| Compound | Space group | experiment | Functional | Result |
|---|---|---|---|---|
| Na5Br2Cl3 | R-3m | - | r2SCAN | magnetization M 0.00 μB/atom |
| lead titanium oxide (PbTiO$_{3}$) | R3m, rhombohedral | PbTiO3 (P4mm): density = 7.9 g/cm³ (single crystal) | r2SCAN+rVV10 | mass per unit volume 8.14 g cm⁻³; E$_{hull}$ (compound itself excluded from the hull) 6 meV per atom; energy of cohesion 5.91 eV atom⁻¹ |
| TaOI$_{2}$ | Pmmn, orthorhombic | - | r2SCAN+rVV10 | mass per unit volume 6.97 g cm⁻³; E$_{hull}$ (compound itself excluded from the hull) -15 meV per atom; energy of cohesion 5.00 eV atom⁻¹ |
| rhombohedral PbZrO3 | R3m | - | PBEsol, for one domain at 0 K | abs(d$_{33}$) 4.8 pC/N |
| ScMoAs | Pnma, orthorhombic | - | r2SCAN | mass per unit volume 6.99 g cm⁻³; energy of cohesion 5.00 eV atom⁻¹; electronic density of states at the Fermi level N(E$_{F}$) 0.395 per eV per atom |
| YPd$_{2}$BeSi | I4mm, tetragonal | - | r2SCAN | mass per unit volume 7.01 g cm⁻³; E$_{hull}$ (compound itself excluded from the hull) 73 meV per atom; electronic density of states at the Fermi level N(E$_{F}$) 0.54 per eV per atom |
| W$_{3}$OsAl$_{2}$Si$_{6}$ | P4/mmm, tetragonal | - | time-dependent LDA | main EELS peak energy (TDDFT) 21.6 eV |
| rubidium silver gallium fluoride Rb₂AgGaF₆ | Fm-3m, No. 225 | - | HSE06 | calculated smallest direct band-gap energy E$_{g}$,dir 4.58 eV; mass per unit volume 4.66 g cm⁻³; E$_{hull}$ (compound itself excluded from the hull) -26 meV per atom |
| BaPbCl$_{2}$F$_{2}$ | P4mm, tetragonal | - | r2SCAN+rVV10 | formation energy from the elements -2.89 eV atom⁻¹ |
| RaCd2As2 | I4/mmm | - | r2SCAN | formation energy from the elements -0.71 eV atom⁻¹ |
| 2H-cadmium diiodide | - | - | r2SCAN+D4 | closest approach in energy of the top valence band to the next lower band around the VBM 0.00 eV; hole effective mass in the lightest direction 0.72 mₑ; hole effective mass in the heaviest direction 2.93 mₑ; separation ΔE between the top valence band and the next lower band at the hole band edge 0.27 eV; mean in-plane effective mass of electrons m$_{e}$* 0.44 mₑ |
| Nb$_{3}$N$_{4}$ | Amm2, orthorhombic | - | PBEsol | electron-phonon resistivity at 300 K along the direction of highest conductivity 40.74 μΩ cm; ratio of the largest to the smallest principal resistivity 16.67; ρ$_{ph}$(77 K) from Ziman's resistivity formula 4.04 μΩ cm; temperature coefficient of the phonon-limited resistivity at 300 K 0.461 % per K; Drude scattering time τ at 300 K 9.3 fs; unscreened plasma energy ħω_p calculated with the PBEsol functional 2.95 eV |
| CaTl$_{3}$ | Pm-3m, cubic | - | r2SCAN | magnetization M 0.00 μB/atom |
| SrCaPd2P2 | P-6m2 | - | r2SCAN, from the optical spectrum | Drude plasma energy ħω_p 5.11 eV |
| Lu4SeS4 | I4/m | - | r2SCAN | mass per unit volume 7.63 g cm⁻³; E$_{hull}$ (compound itself excluded from the hull) 13 meV per atom; energy of cohesion 5.72 eV atom⁻¹; electronic density of states at the Fermi level N(E$_{F}$) 0.28 per eV per atom |
| AgPbBiSe$_{3}$ | P3m1, trigonal | AgPbBiSe3 (cubic, Fm-3m): band gap = 0.48 eV | HSE06 | calculated E$_{g}$ 0.78 eV |